Relaxed structures from a DFT study of an O vacancy near the interface of Al2O3 on Ge(001)

They can include metastable forms and reference structures, such as a clean host or a free molecule. Learned potentials proposed many of the starting structures, and made any amorphous part.

A periodic cell (Al52Ge96H4O89, charge -2), relaxed in HSE06:
241
Lattice="11.3521 0 0 0 11.3521 0 0.9681 0.4424 29.8057" pbc="T T T"
O 8.525 8.758 0.079
Ge 2.059 1.96 0.53
Ge 4.387 4.235 0.487
Ge 5.016 10.568 0.459
Ge 7.477 1.421 0.698
Ge 10.595 4.883 0.749
Ge 1.071 6.55 0.811
Ge 7.468 7.464 0.833
Ge 9.878 9.716 0.87
Ge 3.35 0.326 1.909
Ge 5.974 2.943 1.915
Ge 0.305 3.041 1.932
Ge 3.076 5.751 1.954
Ge 5.844 8.807 2.004
Ge 8.849 5.868 2.108
Ge 0.24 8.482 2.07
Ge 8.779 0.07 2.195
Ge 1.755 10.125 3.222
Ge 4.469 7.259 3.338
Ge 10.288 1.559 3.391
Ge 7.339 4.416 3.369
Ge 4.642 1.61 3.509
Ge 1.768 4.32 3.47
Ge 10.195 7.243 3.627
Ge 7.348 10.013 3.559
Ge 0.365 0.136 4.771
Ge 8.806 2.983 4.781
Ge 5.936 5.86 4.78
Ge 3.086 8.691 4.765
Ge 5.991 0.147 4.92
Ge 3.171 2.963 4.914
Ge 0.324 5.76 4.877
Ge 8.782 8.659 4.985
Ge 4.522 10.064 6.24
Ge 1.735 1.521 6.269
Ge 7.428 1.58 6.287
Ge 4.569 4.444 6.27
Ge 10.225 4.364 6.252
Ge 7.347 7.206 6.298
Ge 1.708 7.255 6.251
Ge 10.263 10.119 6.263
Ge 3.142 0.119 7.681
Ge 8.851 0.168 7.707
Ge 0.296 2.95 7.659
Ge 5.986 3.008 7.683
Ge 3.14 5.849 7.686
Ge 8.809 5.787 7.662
Ge 0.285 8.659 7.681
Ge 5.942 8.665 7.67
Ge 4.555 1.558 9.088
Ge 10.255 1.583 9.134
Ge 1.724 4.371 9.079
Ge 7.421 4.398 9.109
Ge 10.213 7.209 9.093
Ge 4.547 7.274 9.108
Ge 1.713 10.079 9.085
Ge 7.385 10.076 9.087
Ge 0.347 0.167 10.511
Ge 5.995 0.173 10.515
Ge 3.121 2.941 10.53
Ge 8.822 2.989 10.543
Ge 11.653 5.78 10.499
Ge 5.996 5.85 10.47
Ge 8.787 8.632 10.507
Ge 3.117 8.687 10.506
Ge 4.6 4.408 11.839
Ge 10.236 10.096 11.835
Ge 1.71 7.239 11.884
Ge 4.504 10.143 11.911
Ge 1.723 1.534 12.042
Ge 7.412 1.579 11.968
Ge 10.275 4.354 11.979
Ge 7.362 7.223 11.976
Ge 3.159 5.791 13.215
Ge 11.662 8.718 13.243
Ge 5.973 3.044 13.335
Ge 5.875 8.703 13.305
Ge 8.917 11.513 13.305
Ge 8.821 5.762 13.362
Ge 11.587 2.872 13.496
Ge 3.171 11.485 13.495
Ge 10.192 7.363 14.637
Ge 7.316 10.194 14.588
Ge 1.853 4.346 14.671
Ge 4.502 7.19 14.724
Ge 4.564 1.729 14.843
Ge 1.556 10.097 14.844
Ge 7.548 4.226 14.873
Ge 10.398 1.225 15.027
Ge 11.759 5.935 15.793
Ge 6.473 0.688 15.934
Ge 6.369 6.096 15.924
Ge 8.575 8.681 15.979
Ge 2.754 8.346 16.104
Ge 8.447 2.233 16.178
Ge 3.477 3.43 16.321
O 7.519 7.318 16.611
Ge 0.917 0.307 16.779
O 1.453 7.091 16.859
H 11.03 5.237 16.967
H 6.128 11.582 17.341
O 2.372 2.487 17.39
O 9.088 9.529 17.388
O 6.272 3.283 17.547
O 3.497 9.095 17.472
O 5.806 6.003 17.665
O 8.748 2.352 17.977
Al 5.126 4.415 18.096
O 11.789 10.618 18.103
O 6.416 9.189 18.167
Al 6.599 7.43 18.507
Al 0.995 6.654 18.594
Al 1.67 3.218 18.742
Al 4.725 9.171 18.656
O 1.845 5.069 18.762
Al 7.001 2.417 18.9
Al 8.415 9.354 18.995
O 11.321 3.085 19.083
O 5.786 1.226 19.22
O 10.715 6.128 19.327
O 8.131 7.575 19.373
O 1.312 8.092 19.46
Al 11.765 9.587 19.486
Al 9.802 2.182 19.558
O 5.049 7.693 19.574
O 4.46 4.648 19.694
O 10.084 9.082 19.864
O 4.429 10.37 19.922
O 6.896 3.755 20.126
O 7.706 10.55 20.089
O 8.153 1.716 20.186
Al 11.033 4.562 20.166
Al 6.035 11.229 20.18
O 2.487 3.045 20.3
Al 2.793 4.898 20.328
Al 9.754 7.374 20.331
O 10.29 0.669 20.604
O 9.648 3.689 20.737
O 1.372 10.615 20.76
Al 5.625 4.392 21.132
O 3.042 6.478 21.145
Al 3.115 10.455 21.107
O 1.041 4.988 21.215
Al 4.565 7.5 21.269
Al 8.551 11.646 21.314
Al 8.094 3.144 21.399
O 5.646 6.09 21.645
Al 11.639 0.393 21.669
O 11.117 7.325 21.724
Al 1.396 6.629 21.849
O 8.742 6.927 21.827
Al 2.717 2.384 21.918
O 3.436 0.643 22.035
O 3.516 8.963 22.02
O 6.2 11.422 21.979
O 4.499 3.358 22.069
O 6.216 8.432 22.159
O 0.97 1.859 22.344
Al 7.052 6.882 22.315
O 8.557 1.707 22.485
O 7.231 4.258 22.483
O 8.485 10.329 22.68
Al 4.892 0.558 23.069
Al 10.006 7.077 23.063
Al 6.741 9.842 23.084
O 11.256 10.87 23.177
O 2.557 3.221 23.545
O 1.653 6.689 23.536
Al 4.282 3.465 23.825
Al 3.839 9.04 23.775
O 5.092 10.349 23.899
O 7.358 6.435 24.011
Al 9.73 10.242 23.972
Al 0.865 2.661 24.056
Al 8.797 1.842 24.174
Al 7.094 4.57 24.188
O 10.345 5.769 24.249
O 9.981 8.442 24.181
O 4.832 1.822 24.289
O 10.259 2.856 24.389
O 4.393 7.578 24.43
O 5.272 4.761 24.583
O 2.57 10.005 24.645
Al 1.027 10.893 24.576
O 7.348 2.734 24.656
Al 12.098 5.912 24.698
O 7.128 9.122 24.843
O 9.014 11.6 24.962
O 1.288 1.214 25.071
O 0.822 4.222 25.174
Al 9.921 4.353 25.379
Al 7.623 7.482 25.394
Al 4.891 6.333 25.471
O 11.2 10.044 25.594
O 8.15 4.685 25.728
Al 10.701 8.24 25.939
Al 5.172 1.47 26.039
O 12.016 6.973 26.121
O 6.568 11.729 26.171
Al 6.407 9.981 26.267
O 3.711 0.583 26.441
Al 7.298 3.209 26.39
O 9.03 7.64 26.423
Al 3.242 10.143 26.362
O 6.326 6.892 26.497
O 2.738 3.095 26.662
Al 8.393 11.686 26.707
Al 2.11 1.433 26.76
O 5.636 2.961 26.844
O 3.759 5.873 26.751
O 8.466 2.122 27.036
Al 0.89 3.821 26.953
O 10.431 4.008 27.04
O 2.754 8.502 26.962
O 4.87 9.608 26.965
O 1.691 10.962 27.225
Al 2.131 6.829 27.265
O 7.911 9.971 27.315
Al 11.262 10.552 27.433
O 11.935 2.155 27.509
O 9.991 11.728 27.544
Al 3.431 4.342 27.625
O 10.704 8.889 27.659
Al 10.133 2.249 27.788
O 1.745 5.083 27.855
Al 8.97 8.676 27.948
Al 6.383 6.831 28.298
Al 3.864 8.61 28.433
O 6.248 5.2 28.9
O 7.985 7.48 28.912
H 5.543 10.51 28.916
O 2.604 1.354 29.005
O 2.524 7.323 28.968
Al 2.126 11.038 28.993
O 5.225 7.786 29.077
H 10.983 5.045 29.182
O 11.763 10.785 29.295
O 3.94 3.777 29.371
O 9.645 2.559 29.468
O 3.282 9.915 29.451
O 7.306 0.743 29.712

A periodic cell (Al104Ge192H8O179), relaxed in HSE06:
483
Lattice="11.3521 11.3521 0 -11.3521 11.3521 0 0.9681 0.4424 29.8057" pbc="T T T"
O -2.821 8.741 0.072
O 8.536 8.733 0.078
Ge -6.335 10.547 0.433
Ge 5.011 10.548 0.429
Ge -9.293 13.305 0.516
Ge 2.06 13.308 0.517
Ge -6.964 15.581 0.478
Ge 4.388 15.587 0.476
Ge -0.756 4.865 0.737
Ge -3.878 12.766 0.682
Ge 7.459 12.771 0.677
Ge -0.76 16.218 0.734
Ge 1.073 6.542 0.806
Ge -3.882 7.445 0.81
Ge 1.072 17.896 0.808
Ge -3.882 18.793 0.821
Ge -1.475 9.704 0.858
Ge -1.471 21.053 0.865
Ge 0.305 3.029 1.929
Ge -8.014 11.637 1.888
Ge 3.336 11.637 1.887
Ge -5.381 14.28 1.912
Ge 5.964 14.281 1.918
Ge 0.298 14.379 1.923
Ge 3.074 5.738 1.953
Ge -5.513 8.785 1.985
Ge 5.836 8.788 1.982
Ge 3.071 17.091 1.958
Ge -2.509 5.84 2.091
Ge 0.243 8.47 2.065
Ge -2.51 17.188 2.096
Ge 0.243 19.821 2.077
Ge -2.577 11.409 2.182
Ge 8.774 11.414 2.174
Ge -9.596 10.107 3.225
Ge 1.754 10.103 3.217
Ge -6.883 7.245 3.332
Ge 4.469 7.244 3.328
Ge -1.064 1.538 3.381
Ge -4.017 4.397 3.361
Ge -1.065 12.89 3.381
Ge -4.021 15.747 3.363
Ge 1.763 4.305 3.465
Ge -4.014 9.998 3.539
Ge 7.335 10.001 3.534
Ge -6.726 12.934 3.483
Ge 4.621 12.93 3.486
Ge 1.754 15.652 3.462
Ge -1.168 7.223 3.609
Ge -1.173 18.571 3.615
Ge -2.553 2.959 4.773
Ge -5.419 5.837 4.781
Ge -8.27 8.667 4.769
Ge 3.079 8.663 4.763
Ge -10.992 11.468 4.783
Ge 0.36 11.462 4.773
Ge -2.557 14.31 4.773
Ge -5.422 17.188 4.78
Ge 0.31 5.738 4.866
Ge -5.377 11.476 4.905
Ge 5.973 11.473 4.906
Ge -8.191 14.285 4.902
Ge 3.148 14.277 4.898
Ge 0.304 17.085 4.87
Ge -2.583 8.638 4.966
Ge -2.592 19.988 4.968
Ge -1.135 4.34 6.245
Ge 1.7 7.221 6.238
Ge -6.834 10.041 6.239
Ge 4.515 10.031 6.236
Ge -1.096 10.084 6.249
Ge -1.146 15.689 6.25
Ge 4.552 15.75 6.239
Ge 1.693 18.573 6.234
Ge -1.105 21.434 6.247
Ge -4.004 7.187 6.297
Ge 1.728 12.841 6.28
Ge -9.615 12.857 6.283
Ge -3.936 12.901 6.269
Ge 7.417 12.897 6.264
Ge -6.792 15.758 6.256
Ge -4.015 18.534 6.3
Ge 0.282 2.935 7.673
Ge -2.547 5.759 7.667
Ge 3.128 5.804 7.673
Ge -5.416 8.637 7.676
Ge 0.274 8.62 7.671
Ge 5.92 8.625 7.682
Ge -8.213 11.435 7.699
Ge 3.133 11.42 7.696
Ge -2.515 11.483 7.688
Ge 8.832 11.48 7.689
Ge -5.381 14.318 7.676
Ge 0.269 14.269 7.664
Ge 5.965 14.316 7.658
Ge -2.562 17.104 7.676
Ge 3.126 17.15 7.654
Ge 0.265 19.971 7.666
Ge 1.712 4.363 9.095
Ge -1.135 7.182 9.099
Ge 4.527 7.208 9.11
Ge 1.704 10.008 9.094
Ge 7.375 10.038 9.078
Ge -3.962 10.051 9.085
Ge -6.793 12.875 9.105
Ge -1.126 12.888 9.131
Ge 4.558 12.863 9.084
Ge 10.234 12.889 9.113
Ge -3.96 15.701 9.113
Ge 1.699 15.702 9.062
Ge 7.389 15.709 9.075
Ge -1.157 18.537 9.096
Ge 4.533 18.56 9.074
Ge 1.691 21.377 9.072
Ge 0.301 5.778 10.545
Ge 5.967 5.786 10.492
Ge -2.571 8.597 10.511
Ge 3.082 8.582 10.533
Ge 8.76 8.599 10.52
Ge -5.342 11.484 10.542
Ge 0.321 11.457 10.494
Ge 5.99 11.47 10.53
Ge -8.262 14.25 10.534
Ge 3.103 14.261 10.494
Ge 8.777 14.292 10.499
Ge 0.285 17.105 10.504
Ge 5.984 17.156 10.458
Ge 3.091 19.946 10.467
Ge 0.313 22.813 10.493
Ge -2.57 14.28 10.556
Ge -6.845 10.027 11.826
Ge 10.203 10.069 11.845
Ge 4.567 15.714 11.81
Ge -1.132 4.313 11.905
Ge -1.108 10.04 11.853
Ge 4.512 10.024 11.878
Ge -6.792 15.694 11.862
Ge -1.124 15.681 11.946
Ge 1.696 18.542 11.91
Ge 1.676 1.475 12.013
Ge -4.003 7.186 11.957
Ge 1.709 7.186 12.031
Ge 7.343 7.167 11.975
Ge 1.706 12.839 11.979
Ge 7.416 12.883 11.973
Ge -3.947 12.892 12.053
Ge 3.179 17.092 13.241
Ge 0.246 20.007 13.245
Ge -2.517 5.749 13.317
Ge -5.492 8.645 13.292
Ge 5.843 8.598 13.334
Ge 5.952 14.379 13.3
Ge 0.121 2.832 13.41
Ge 3.146 5.639 13.354
Ge 0.267 8.716 13.366
Ge -8.177 11.362 13.36
Ge -2.423 11.407 13.362
Ge 3.159 11.408 13.386
Ge 8.897 11.467 13.359
Ge 0.245 14.223 13.412
Ge -5.464 14.35 13.406
Ge -2.556 17.071 13.371
Ge -4.044 10.092 14.62
Ge 7.312 10.088 14.58
Ge 1.721 4.142 14.708
Ge -1.173 7.271 14.705
Ge 4.661 12.838 14.707
Ge 1.802 15.654 14.652
Ge 4.491 18.514 14.739
Ge -1.172 18.641 14.662
Ge 1.626 21.343 14.749
Ge 4.501 7.092 14.808
Ge -6.83 12.843 14.808
Ge 7.482 15.64 14.787
Ge 1.699 10.082 14.898
Ge -3.883 15.593 14.882
Ge -1.061 12.779 14.99
Ge 10.099 12.848 15.081
Ge 0.411 17.24 15.83
Ge 0.402 5.83 15.861
Ge -5.072 6.027 15.995
Ge -2.816 8.57 16.026
Ge 8.6 8.648 16
Ge 6.441 11.841 15.988
Ge -4.899 11.923 15.963
Ge -8.883 13.489 16.04
Ge 3.113 14.122 16.098
Ge -4.976 17.415 16.083
Ge 2.797 19.681 16.114
Ge 2.804 8.289 16.171
Ge -3.042 13.635 16.171
Ge -10.721 11.63 16.291
Ge 7.973 13.784 16.385
Ge 0.675 11.714 16.557
O -3.906 7.242 16.677
O 7.522 7.336 16.666
O 1.487 7.043 16.829
O 1.511 18.404 16.806
H -0.308 16.555 17.007
H -0.317 5.224 17.085
O 1.784 13.218 17.074
O 9.128 9.589 17.346
H 5.88 11.477 17.345
O -7.741 9.133 17.397
O -2.259 9.491 17.368
H -5.23 11.559 17.401
O 6.394 14.499 17.382
O 3.549 9.084 17.498
O -5.108 14.629 17.531
O 3.575 14.874 17.643
O 2.742 2.642 17.675
O 5.78 17.194 17.719
O 5.966 5.986 17.854
O -2.605 13.674 17.932
O 0.491 22.364 17.931
O 0.374 10.97 18.076
O 8.723 13.697 18.082
O -4.878 9.165 18.197
O 6.451 9.259 18.192
Al 5.255 15.573 18.4
Al -4.759 7.361 18.535
Al 1.01 6.745 18.606
Al 6.672 7.523 18.585
Al 1.861 14.5 18.567
Al -5.687 15.79 18.647
Al 1.028 18.134 18.578
Al -6.581 9.189 18.657
Al 4.763 9.207 18.695
Al 1.737 3.316 18.842
O 1.861 5.167 18.84
Al -4.296 13.693 18.845
O 1.693 16.45 18.794
O 0.08 14.418 18.949
Al -3.004 9.369 18.974
Al 8.495 9.466 18.988
Al 7.049 13.769 18.975
O 0.004 3.173 19.099
O 1.332 19.709 19.147
O 1.274 8.302 19.235
O -5.536 12.573 19.213
O 5.816 12.598 19.194
O -0.57 17.611 19.32
Al 0.448 21.193 19.279
O -0.599 6.213 19.35
O -3.215 7.58 19.384
Al 0.363 9.769 19.392
O -3.133 19.055 19.391
Al -1.455 13.57 19.497
O -6.31 7.691 19.55
O 5.114 7.749 19.625
Al 9.825 13.62 19.598
O 6.583 15.292 19.749
O -1.282 9.173 19.813
O 4.354 16.138 19.816
O -1.18 20.585 19.795
O 4.486 4.736 19.867
O -6.901 10.388 19.915
O 4.453 10.424 19.93
O -4.525 15.239 19.974
Al -0.162 15.952 19.989
O -3.633 10.621 20.066
O 7.766 10.679 20.058
Al -0.263 4.659 20.198
Al -5.314 11.251 20.222
Al 6.059 11.27 20.197
O -3.167 13.172 20.172
O 2.49 14.372 20.226
Al -1.571 7.467 20.329
Al 2.697 16.284 20.321
Al -1.498 18.858 20.332
O 2.505 3.162 20.406
Al 2.812 5.003 20.404
O 8.096 13.258 20.368
O -1.04 12.059 20.556
O 10.272 12.109 20.584
O -1.627 15.119 20.569
O 1.381 10.695 20.697
O 1.385 22.106 20.652
O -1.658 3.779 20.78
Al -8.24 10.503 21.084
Al 3.115 10.505 21.101
Al 5.597 15.801 21.139
O 2.943 17.935 21.072
O 3.034 6.61 21.163
Al 4.511 18.867 21.24
O 1.053 5.08 21.29
Al 4.601 7.569 21.323
Al -2.768 11.692 21.299
Al -5.677 15.779 21.296
O 1.04 16.327 21.256
Al 8.549 11.687 21.381
Al -3.114 14.552 21.36
O 5.688 6.154 21.718
O -0.193 7.437 21.719
Al 0.302 11.798 21.654
Al 11.641 11.809 21.656
Al 8.326 14.472 21.652
O 5.642 17.507 21.68
O -0.171 18.761 21.725
O -2.577 6.984 21.816
O -2.556 18.367 21.804
Al 1.415 6.711 21.925
Al 2.731 13.768 21.882
Al 1.392 17.957 21.923
Al 2.741 2.413 21.97
O -7.837 9.01 22.002
O 3.536 9.032 22.028
O -5.114 11.504 21.992
O 6.273 11.512 21.981
O -7.901 12.024 22.036
O 3.461 12.031 22.021
O -5.097 8.533 22.106
O 6.252 8.517 22.139
O 4.536 14.68 22.067
O -6.767 14.67 22.153
Al -4.287 6.995 22.278
Al 7.109 6.991 22.31
O 0.985 13.253 22.327
O 0.98 1.906 22.363
O -2.677 13.127 22.448
O -4.089 15.608 22.394
O 7.195 15.581 22.355
O 8.773 13.035 22.605
O 8.512 10.347 22.69
O -2.834 10.387 22.662
Al -1.315 7.134 23.054
Al -4.578 9.897 23.09
Al 6.772 9.884 23.127
Al -6.443 11.954 23.079
Al 4.921 11.966 23.056
Al -1.307 18.463 23.058
O -0.063 10.905 23.156
O 11.292 10.894 23.152
O 2.568 14.616 23.513
O 2.584 3.26 23.575
O 1.683 6.776 23.597
O 1.712 18.024 23.582
Al -7.488 9.08 23.759
Al 3.862 9.094 23.785
Al 4.287 14.824 23.821
O -3.972 6.451 23.948
O -6.233 10.382 23.882
O 5.126 10.4 23.878
Al -7.045 14.814 23.899
Al -1.588 10.282 23.963
Al 9.78 10.258 23.979
Al 0.888 14.045 24.048
O -3.926 17.809 23.972
Al 0.889 2.701 24.087
Al -4.221 15.952 24.14
Al 7.089 15.959 24.114
O -0.978 5.808 24.225
O -1.36 8.483 24.174
Al -2.52 13.226 24.159
O -0.973 17.143 24.227
O -1.342 19.814 24.18
O -6.526 13.169 24.342
O 4.838 13.193 24.308
Al 8.863 13.201 24.319
O -1.057 2.906 24.437
O 4.44 7.614 24.39
O -1.067 14.241 24.379
O 4.422 18.958 24.391
O 5.287 16.138 24.54
O -8.757 10.032 24.642
Al 1.05 10.93 24.57
O -3.986 14.124 24.587
O 7.369 14.137 24.569
O -6.035 16.148 24.561
Al 1.055 22.276 24.57
Al 0.765 5.953 24.72
O 2.593 10.04 24.651
Al 0.765 17.276 24.729
O -4.206 9.132 24.821
O 7.14 9.129 24.846
O -2.329 11.63 24.941
O 9.036 11.571 24.996
O 1.311 1.241 25.078
O 1.314 12.6 25.063
O 0.853 4.269 25.188
O 0.838 15.589 25.187
Al -1.418 4.419 25.392
Al -3.718 7.481 25.365
Al 7.648 7.484 25.389
Al -1.407 15.729 25.375
Al 4.887 17.708 25.445
Al 4.901 6.365 25.454
O -0.146 10.083 25.575
O -0.14 21.429 25.578
O -3.199 4.726 25.672
O -3.182 16.059 25.688
Al -0.646 8.271 25.93
Al -0.634 19.616 25.939
O 0.658 6.999 26.143
Al -6.176 12.817 26.079
Al 5.181 12.827 26.053
O 0.669 18.347 26.134
O -4.771 11.737 26.166
O 6.585 11.736 26.179
Al -4.93 9.985 26.253
Al 6.419 9.983 26.277
Al -4.045 14.584 26.339
Al 7.308 14.6 26.322
O -2.314 7.644 26.399
Al -8.103 10.156 26.367
Al 3.243 10.165 26.376
O -2.302 18.999 26.417
O -5.02 6.895 26.465
O 6.34 6.902 26.479
O -7.636 11.941 26.487
O 3.72 11.95 26.464
O 2.749 3.113 26.669
O 3.761 5.892 26.724
Al -2.952 11.702 26.688
Al 8.4 11.674 26.726
O 2.75 14.466 26.67
O 3.758 17.243 26.729
Al -9.235 12.805 26.785
Al 2.119 12.807 26.769
O -5.697 14.332 26.821
O 5.674 14.324 26.822
O -6.469 9.61 26.946
O 8.528 13.499 26.868
Al 0.898 3.857 26.963
O 2.758 8.52 26.967
O 4.875 9.616 26.954
O -2.871 13.5 26.977
Al 0.896 15.191 26.964
O -0.914 15.389 27.041
O 2.758 19.873 26.97
O -0.913 4.069 27.05
O -9.67 10.977 27.223
O 1.688 10.979 27.22
Al 2.135 6.851 27.27
O -3.428 9.978 27.295
O 7.915 9.966 27.327
Al 2.137 18.202 27.27
Al -0.094 10.58 27.423
Al -0.094 21.932 27.434
O 0.572 2.186 27.494
O -1.366 11.751 27.54
O 0.582 13.524 27.503
Al 3.443 4.367 27.622
O -0.654 8.919 27.641
O 9.979 11.749 27.583
Al 3.431 15.723 27.627
O -0.643 20.269 27.649
Al -1.222 13.623 27.771
Al 10.131 13.636 27.76
O 1.764 5.107 27.868
Al -2.382 8.677 27.926
Al 8.981 8.67 27.947
O 1.752 16.457 27.863
Al -4.968 6.833 28.273
Al 6.385 6.835 28.285
Al 3.871 8.623 28.436
Al 3.877 19.974 28.433
O -3.362 7.476 28.888
H -5.789 10.496 28.881
H 5.55 10.496 28.88
O -5.128 16.557 28.883
O 6.232 16.556 28.884
O -3.358 18.819 28.901
O 2.538 7.336 28.974
Al -9.225 11.039 28.987
Al 2.121 11.045 28.987
O -8.773 12.717 28.986
O 2.594 12.716 28.989
O 2.538 18.687 28.975
O -6.112 7.796 29.064
O 5.239 7.803 29.068
H -0.372 5.017 29.173
H -0.379 16.379 29.17
O 0.407 10.791 29.292
O 0.416 22.136 29.302
O 3.947 3.768 29.368
O -8.053 9.933 29.448
O 3.288 9.934 29.448
O -1.733 13.926 29.447
O 9.56 13.954 29.41
O 3.944 15.127 29.368
O -4.055 12.092 29.704
O 7.29 12.092 29.69
